Computed values

crystal  space group  case  functional  result  observed
KMgInAs2  P2/m  -  HSEsol  calculated least direct gap 1.18 eV; density 4.07 g/cm³; energy above competing phases -26 meV/atom  -
Fe1 H3 Mn1 Ni1  Cmmm  -  DFT-r2SCAN  density 6.81 g/cm³; energy above competing phases 101 meV/atom; cohesive energy 3.27 eV/atom; states at Fermi level 0.31 per eV per atom  -
Al1 Eu1 Mg1 O4  R3m  element: Al  DFT-r2SCAN  field gradient Vzz at Al -5.78 10²¹ V/m²; asymmetry η of the gradient at Al 0.00; quadrupole coupling of ²⁷Al 20.50 MHz; frequency of ²⁷Al's highest NQR line 6.15 MHz  -
Hg1 Pt3 Y4  Pm  -  DFT-r2SCAN  density 10.30 g/cm³; energy above competing phases 15 meV/atom; cohesive energy 5.39 eV/atom; states at Fermi level 0.58 per eV per atom  -
At1 Ba1 H1  P4/nmm  -  DD-RSH-CAM with spin-orbit coupling  calculated excess of the least direct gap over the band gap by DD-RSH-CAM 0.00 eV  -
Ni3 O5 Si1  P-31m  -  r2SCAN+U  largest atomic moment 1.66 μB; magnetisation 0.00 T; lead of parallel spins over the best other order -54.6 meV per magnetic atom  -
Cl2 Cs2 I2 Sn1  Fmm2  -  HSEsol  calculated least direct gap 2.07 eV; calculated band gap with spin-orbit coupling 1.93 eV; density 4.05 g/cm³; energy above competing phases -6 meV/atom  Cl2 Cs2 I2 Sn1 (I4/mmm): optical gap = 2.62 eV (powder, diffuse reflectance), band gap = 2.62 eV
KV4C3O2  R-3m  -  DFT-r2SCAN  volume 10.0 Å³ per atom  -